First-principles data

* orthorhombic tantalum(V) nitride, N-site O (O_N), 8f Wyckoff site, 3 Ta neighbours at a mean 2.01 Å, elemental reservoirs: DFT-HSE06 (remark: not checked against measurements) formation energy with Fermi level in mid gap -3.57 eV, most stable charge with Fermi level in mid gap 1 e, formation energy with Fermi level at valence band top (charge +1) -4.71 eV
* indium phosphide, H at an interstitial site (Hᵢ), μi = μi(pure element) for every species: r2SCAN+rVV10 with HSE06 band edges (remark: not checked against measurements) formation energy with Fermi level in mid gap 0.90 eV, most stable charge with Fermi level in mid gap 1 e
* zinc-blende GaP in F-43m, Cr on Ga's site, with the pure elements as reservoirs: DFT-HSE06 (remark: a hybrid suits this metal reservoir poorly; not checked against measurements) formation energy with Fermi level in mid gap 1.30 eV, most stable charge with Fermi level in mid gap -1 e, formation energy with Fermi level at valence band top (charge +1) 1.22 eV, formation energy with Fermi level at valence band top (charge 0) 1.43 eV, formation energy with Fermi level at valence band top (charge -1) 2.43 eV, formation energy with Fermi level at valence band top (charge -2) 4.45 eV
* α-germanium telluride in No. 160, Te-site B (B_Te), μi = μi(pure element) for every species: r2SCAN+rVV10 with HSE06 band edges (remark: not checked against measurements) formation energy with Fermi level in mid gap 2.30 eV, most stable charge with Fermi level in mid gap -3 e